DFT results

Crystal, Symmetry, Method, Result
Cs2K2B10O17, C2/c, DFT-r2SCAN, oxygen 2p occupation number per atom 4.9; occupied O 2p band centre relative to the VBM -3.13 eV
LaCu2Zn, "R3m, #160", DFT-r2SCAN, plasma frequency 5.01 eV; root mean square (RMS) electron velocity on the Fermi surface 4.79 ×10⁵ m/s; ρ_0 × λ 10.4 ×10⁻¹⁶ Ω m²; lowest Drude plasma frequency 3.72 eV; largest principal plasma frequency 5.54 eV; electrical resistivity times electron mean free path (ρ·λ) for transport along the best axis 8.99 ×10⁻¹⁶ Ω m²
K2WO2(P2O7), "C2/c, #15", DFT-r2SCAN, cohesive energy with SOC 5.40 eV atom⁻¹
Nb10C7, C2/m, DFT-r2SCAN, DOS at the Fermi level 0.34 per eV per atom